Simulation summary

## SnCu2Ba in P63/mmc
DFT (r2SCAN) results
field gradient Vzz (Ba): -10.9 ×10²¹ V/m²
field gradient's asymmetry (Ba): 0.00
quadrupole coupling size (Ba): 62.2 MHz
highest NQR line (Ba): 31.1 MHz
field gradient Vzz (Cu): 6.07 ×10²¹ V/m²
field gradient's asymmetry (Cu): 0.00